Relaxed structures from a DFT study of amorphous Ir50Ta50; melt-quenched

They can include metastable forms, forms that only their symmetry keeps from distorting, and reference structures, such as a clean host or a free molecule. Many lattices were held, and may come from another functional. Learned potentials proposed many of the starting structures, and made any amorphous part.

A cell of the glass (70 Ir and 70 Ta atoms), relaxed in PBEsol with its volume free:
140
Lattice="13.1614 0 0 0 13.1614 0 0 0 13.1614" pbc="T T T"
Ir 8.674 5.755 0.107
Ta 3.451 11.829 0.069
Ir 6.081 12.153 0.063
Ta 6.693 7.606 0.199
Ta 13.049 3.666 0.334
Ta 3.651 6.671 0.277
Ir 7.747 10.126 0.413
Ir 0.223 10.51 0.417
Ir 12.471 1.211 0.468
Ta 8.114 3.39 0.97
Ir 10.69 4.287 1.059
Ta 8.321 12.836 1.285
Ir 5.807 2.528 1.501
Ir 2.064 4.511 1.467
Ir 2.936 9.631 1.597
Ta 1.068 12.791 1.557
Ta 2.95 1.831 1.711
Ta 11.428 12.121 1.78
Ir 12.341 6.313 1.864
Ta 9.929 7.192 1.866
Ta 1.145 7.91 2.043
Ir 4.951 7.935 2.121
Ir 11.503 9.387 2.085
Ta 10.503 1.837 2.153
Ir 7.105 5.696 2.214
Ta 5.69 10.525 2.195
Ta 4.719 4.836 2.265
Ta 5.376 0.209 2.456
Ir 0.65 2.112 2.694
Ir 7.471 8.342 2.723
Ta 8.968 10.531 2.654
Ir 3.189 11.967 2.781
Ir 7.935 1.655 3.097
Ir 2.981 6.487 3.186
Ir 9.331 4.089 3.322
Ta 0.735 10.548 3.283
Ta 12.21 4.078 3.356
Ir 9.829 13.008 3.741
Ir 4.383 2.502 3.788
Ir 7.242 12.286 3.915
Ta 12.66 0.106 4.128
Ta 2.22 3.955 4.07
Ta 6.751 3.815 4.174
Ta 3.65 9.414 4.176
Ir 0.56 6.141 4.292
Ta 5.58 6.738 4.328
Ta 12.338 8.364 4.317
Ir 9.662 8.727 4.303
Ir 11.377 10.895 4.31
Ta 2.575 0.748 4.444
Ir 10.971 6.092 4.366
Ta 8.405 6.345 4.384
Ir 10.878 2.218 4.759
Ta 6.628 9.797 4.781
Ir 4.725 12.081 4.923
Ir 0.393 2.523 5.364
Ir 2.137 11.369 5.379
Ir 4.581 4.516 5.594
Ta 8.406 1.017 5.714
Ta 5.49 1.37 5.709
Ta 2.856 6.672 5.722
Ta 9.094 11.105 5.68
Ir 8.648 3.726 5.89
Ir 4.999 8.32 6.203
Ta 1.469 8.877 6.195
Ir 7.752 8.075 6.308
Ta 12.828 10.802 6.321
Ta 11.626 4.202 6.399
Ta 10.977 13.018 6.437
Ir 1.26 4.779 6.626
Ir 12.384 6.892 6.551
Ir 6.821 11.957 6.601
Ta 6.792 5.513 6.746
Ir 9.684 6.09 6.736
Ta 0.62 0.384 6.835
Ta 10.44 8.644 6.845
Ta 2.745 2.579 6.917
Ir 3.239 0.028 7.03
Ta 4.539 10.673 7.124
Ir 10.239 2.201 7.563
Ir 7.522 2.283 7.866
Ta 3.983 5.727 8.042
Ir 10.648 10.902 7.985
Ir 5.023 3.248 8.08
Ir 13.042 2.71 8.201
Ir 8.808 12.865 8.173
Ta 5.689 0.543 8.302
Ta 1.102 6.831 8.316
Ir 3.46 8.248 8.307
Ta 8.259 10.143 8.328
Ta 1.949 11.002 8.309
Ir 12.624 9.019 8.386
Ta 8.822 4.432 8.584
Ta 6.07 8.165 8.598
Ir 8.728 7.488 8.717
Ta 11.184 6.379 8.924
Ir 2.273 3.963 9.044
Ir 12.858 11.94 8.98
Ir 6.196 11.193 9.192
Ir 6.48 5.52 9.285
Ta 11.425 0.913 9.434
Ta 1.394 0.767 9.483
Ir 3.681 12.516 9.613
Ir 10.882 3.687 9.846
Ir 1.795 9.032 9.998
Ta 8.678 1.362 10.129
Ta 3.774 1.998 10.238
Ta 0.046 4.734 10.209
Ta 10.267 8.854 10.305
Ta 4.206 10.13 10.445
Ta 6.379 2.778 10.467
Ir 10.379 11.683 10.459
Ta 4.352 4.728 10.576
Ir 2.337 6.417 10.645
Ir 12.87 7.411 10.665
Ir 5.994 0.174 10.789
Ta 4.801 7.379 10.946
Ir 7.074 9.097 10.944
Ta 12.711 10.058 10.862
Ta 8.057 6.634 10.96
Ir 12.929 2.244 11.105
Ir 8.468 3.95 11.288
Ir 1.71 11.567 11.258
Ta 7.935 11.645 11.295
Ir 1.943 3.872 11.736
Ta 12.532 12.647 11.81
Ta 10.997 5.72 11.98
Ta 10.501 2.63 12.232
Ta 1.957 1.087 12.274
Ta 2.05 8.812 12.437
Ir 6.176 5.077 12.51
Ir 10.079 0.165 12.633
Ir 7.54 1.315 12.627
Ir 9.332 8.256 12.586
Ir 4.572 1.07 12.742
Ta 0.81 6.174 12.825
Ir 4.896 9.532 12.842
Ta 10.356 10.629 12.947
Ta 4.076 3.546 12.977
Ta 12.063 8.276 12.979

A cell of the glass (70 Ir and 70 Ta atoms), relaxed in PBEsol with its volume free:
140
Lattice="13.1546 0 0 0 13.1546 0 0 0 13.1546" pbc="T T T"
Ir 4.776 2.257 0.088
Ta 6.699 4.546 0.148
Ta 2.413 0.599 0.157
Ta 10.399 1.403 0.807
Ir 0.203 2.05 1.015
Ir 7.01 1.502 1.234
Ta 1.212 4.648 1.191
Ta 8.915 9.304 1.23
Ir 4.154 5.067 1.336
Ir 3.215 9.011 1.302
Ta 12.083 9.527 1.376
Ir 11.512 4.294 1.49
Ir 8.288 6.753 1.517
Ta 5.482 7.401 1.535
Ir 5.951 10.015 1.558
Ir 1.216 11.228 1.611
Ir 2.747 2.703 1.714
Ta 12.254 12.705 1.7
Ir 0.891 7.427 1.854
Ta 7.674 12.05 1.898
Ir 11.093 7.108 2.009
Ir 4.673 0.612 2.3
Ta 8.415 3.184 2.296
Ta 3.743 11.428 2.319
Ta 5.349 3.153 2.747
Ir 10.084 11.117 2.713
Ta 1.699 0.458 2.909
Ir 6.583 5.377 2.885
Ir 9.431 0.547 3.105
Ta 3.032 6.626 3.052
Ta 11.343 2.407 3.235
Ta 9.688 5.195 3.371
Ta 12.971 5.604 3.384
Ir 0.698 2.98 3.505
Ta 7.417 9.223 3.589
Ta 1.821 9.436 3.578
Ir 4.632 9.001 3.654
Ir 5.874 11.537 3.823
Ta 10.254 8.87 3.93
Ta 6.924 0.96 3.955
Ir 12.749 8.323 4.01
Ta 12.594 11.085 4.008
Ir 3.324 2.317 4.235
Ir 12.692 0.499 4.434
Ir 8.214 7.043 4.513
Ir 9.281 2.672 4.738
Ir 4.572 4.606 4.937
Ta 1.991 4.66 4.948
Ta 8.436 11.719 4.941
Ta 4.041 0.03 4.962
Ir 11.108 6.414 4.961
Ta 5.453 6.935 4.991
Ta 7.217 4.241 5.083
Ir 1.737 11.955 5.205
Ta 12.084 3.847 5.591
Ir 2.893 7.887 5.571
Ta 3.655 10.324 5.724
Ir 10.705 10.902 5.701
Ir 10.261 0.449 5.762
Ta 1.46 1.465 5.833
Ir 5.732 2.196 5.854
Ta 0.538 6.835 6.042
Ta 6.363 9.636 6.028
Ir 9.585 4.793 6.184
Ir 6.124 12.333 6.324
Ta 0.514 9.772 6.435
Ir 11.434 8.446 6.501
Ta 8.861 8.753 6.51
Ta 12.587 12.406 6.823
Ta 7.984 0.878 6.937
Ta 3.497 3.07 6.909
Ir 7.29 6.435 6.897
Ir 0.925 3.867 7.247
Ir 12.372 1.77 7.299
Ir 2.941 5.784 7.293
Ir 4.918 7.713 7.48
Ir 7.542 3.595 7.616
Ir 11.744 5.827 7.617
Ir 4.12 0.367 7.664
Ir 8.344 11.17 7.68
Ta 10.135 2.833 7.844
Ta 5.343 4.952 7.928
Ta 2.269 11.791 7.933
Ta 2.416 8.58 8.141
Ta 5.018 10.556 8.198
Ta 10.849 10.469 8.341
Ir 10.376 0.017 8.422
Ta 9.086 5.729 8.478
Ta 1.896 1.512 8.605
Ir 12.871 8.193 8.63
Ir 7.329 8.67 8.55
Ta 5.529 2.185 8.819
Ir 10.209 7.987 8.843
Ta 0.895 5.903 8.877
Ir 6.486 12.815 8.933
Ir 0.317 10.79 9.184
Ir 8.282 1.703 9.389
Ta 12.64 3.408 9.432
Ir 2.715 3.801 9.483
Ta 12.783 0.267 9.605
Ir 6.335 6.528 9.678
Ta 3.578 6.261 10.023
Ir 4.548 8.674 10.033
Ir 6.596 10.451 10.341
Ir 10.155 3.834 10.358
Ta 7.547 4.154 10.36
Ta 11.525 6.193 10.434
Ta 4.419 12.169 10.354
Ta 8.554 12.222 10.381
Ta 2.38 9.845 10.622
Ir 11.173 11.636 10.619
Ta 9.059 9.382 10.672
Ir 1.898 12.678 10.69
Ir 5.15 3.997 10.897
Ir 8.87 6.54 10.888
Ir 1.145 7.525 10.864
Ta 10.262 1.236 10.997
Ta 3.66 1.602 10.985
Ta 12.11 9.113 11.091
Ir 1.022 2.206 11.284
Ir 0.844 4.933 11.376
Ta 6.607 1.575 11.45
Ir 5.087 6.379 12.198
Ir 12.343 0.602 12.271
Ta 12.023 3.574 12.275
Ta 2.979 3.979 12.324
Ta 5.028 9.614 12.331
Ta 0.183 11.429 12.275
Ta 7.25 7.759 12.383
Ir 8.715 2.923 12.602
Ir 10.366 8.04 12.629
Ir 8.425 0.13 12.73
Ir 7.658 10.749 12.707
Ir 3.013 11.162 12.776
Ta 2.708 6.943 12.942
Ta 12.662 6.64 12.957
Ir 0.994 9.157 12.964
Ta 10.312 11.465 12.985
Ta 5.443 12.61 13.033
Ta 9.706 5.38 13.088

A cell of the glass (70 Ir and 70 Ta atoms), relaxed in PBEsol with its volume free:
140
Lattice="13.1777 0 0 0 13.1777 0 0 0 13.1777" pbc="T T T"
Ta 6.359 0.549 0.15
Ta 3.158 0.536 0.234
Ta 10.008 11.768 0.21
Ir 12.695 8.208 0.557
Ir 3.052 6.296 0.749
Ir 3.056 10.576 0.708
Ta 11.338 3.751 0.806
Ta 2.522 3.535 0.918
Ir 12.134 10.752 0.937
Ta 0.555 5.747 1.088
Ta 5.8 10.037 1.075
Ir 5.397 7.408 1.286
Ir 8.44 9.677 1.303
Ir 8.449 7.091 1.637
Ta 2.074 8.487 1.65
Ir 1.084 12.23 1.557
Ir 6.878 3.003 1.701
Ir 4.794 4.684 1.704
Ta 12.155 0.79 1.827
Ta 9.204 1.39 1.768
Ir 4.853 12.43 1.78
Ir 9.108 4.431 1.952
Ta 10.965 6.389 1.981
Ir 7.709 12.154 1.983
Ir 4.31 2.087 2.078
Ir 0.403 3.027 2.138
Ir 10.842 8.879 2.652
Ir 10.357 12.207 2.683
Ta 2.016 1.052 2.808
Ta 6.947 5.513 3.051
Ir 0.153 7.569 3.064
Ir 4.163 9.118 3.093
Ta 6.515 1.027 3.174
Ta 13.144 10.143 3.219
Ir 10.856 2.743 3.345
Ta 2.768 11.322 3.283
Ir 6.812 8.485 3.432
Ir 12.663 4.945 3.485
Ta 3.978 6.494 3.504
Ta 8.836 10.294 3.774
Ta 5.85 11.312 3.924
Ir 12.976 12.73 3.993
Ir 5.448 3.574 4.094
Ta 9.113 7.302 4.233
Ir 4.337 0.151 4.376
Ta 8.417 2.849 4.525
Ir 1.686 6.013 4.477
Ta 0.037 2.248 4.619
Ta 2.85 3.52 4.555
Ir 8.236 12.868 4.604
Ta 10.749 0.59 4.793
Ir 11.16 10.889 4.772
Ta 10.488 4.886 4.85
Ta 2.02 8.658 4.894
Ta 11.904 7.191 5.145
Ir 1.855 0.493 5.336
Ir 5.617 6.162 5.345
Ta 4.995 8.767 5.493
Ir 1.372 11.074 5.463
Ir 7.995 5.124 5.615
Ir 6.407 1.542 5.774
Ir 7.255 10.417 5.832
Ta 0.538 4.51 6.203
Ir 7.385 7.913 6.15
Ir 12.587 9.345 6.176
Ir 9.873 9.021 6.27
Ta 3.812 11.38 6.347
Ir 11.406 2.687 6.37
Ta 3.357 6.255 6.56
Ta 9.595 11.678 6.587
Ta 5.462 3.872 6.684
Ta 3.962 1.288 6.782
Ir 9.001 1.256 6.783
Ir 12.523 12.105 6.871
Ir 2.939 3.572 7.232
Ir 11.527 5.43 7.222
Ta 6.774 12.498 7.175
Ta 0.892 7.074 7.325
Ta 0.843 1.81 7.406
Ta 9.273 3.731 7.561
Ir 3.412 8.748 7.555
Ta 9.002 6.668 7.666
Ir 1.909 12.479 7.778
Ta 1.145 9.863 7.891
Ta 11.286 0.621 8.121
Ta 11.571 7.837 8.092
Ta 5.877 7.49 8.237
Ir 5.535 10.282 8.232
Ir 7.038 5.027 8.297
Ta 8.126 9.544 8.349
Ta 6.931 1.948 8.366
Ir 4.527 12.898 8.616
Ta 11.148 10.613 8.767
Ir 8.772 12.538 8.909
Ta 12.074 3.574 8.965
Ir 4.153 5.388 8.971
Ta 1.732 4.182 9.373
Ta 4.505 2.763 9.515
Ir 0.037 6.009 9.616
Ir 10.363 5.699 9.718
Ta 2.634 7.625 9.724
Ta 0.214 11.89 9.701
Ta 9.699 1.915 9.788
Ta 3.319 10.719 9.76
Ta 2.09 0.782 9.902
Ir 0.096 8.765 9.924
Ir 10.322 8.316 10.232
Ta 6.478 12.421 10.229
Ir 12.77 1.55 10.357
Ta 8.393 4.131 10.394
Ta 8.006 7.206 10.36
Ir 10.917 12.657 10.629
Ta 6.1 9.577 10.653
Ir 5.942 4.589 10.785
Ir 5.274 7.122 10.757
Ta 9.004 10.557 10.811
Ir 6.833 1.914 10.921
Ir 4.421 0.68 11.243
Ir 10.964 3.69 11.408
Ir 2.665 2.841 11.521
Ir 11.658 10.196 11.512
Ta 3.488 5.273 11.66
Ir 2.173 12.036 11.671
Ta 8.689 0.378 11.774
Ta 0.275 4.037 11.914
Ta 11.851 6.449 11.928
Ir 1.314 7.029 11.926
Ir 4.801 11.317 12.098
Ta 1.04 9.756 12.169
Ta 3.863 8.403 12.41
Ta 12.831 12.575 12.382
Ta 9.406 5.72 12.603
Ir 7.28 8.105 12.595
Ir 7.428 11.284 12.558
Ir 10.941 1.329 12.735
Ta 5.123 2.97 12.667
Ir 8.577 2.926 12.829
Ir 0.765 1.608 13.038
Ta 10.181 8.576 13.039
Ta 6.772 5.458 13.158
